| Compound | Symmetry | System | Functional | Result |
|---|---|---|---|---|
| CrZr2NbN4 | I-4m2 | spins alternating (001) planes | HSE06 | net magnetization 0.0 Bohr magnetons per atom |
| hexagonal intermetallic FeCo$_4$Mn | P6/mmm | - | HISS | electronic density of states near the Fermi level (within about 0.2 eV) 0.413 states/eV per atom; spin polarization P close to the Fermi level -52.67 %; largest atomic spin magnetic moment 3.913 μ_B |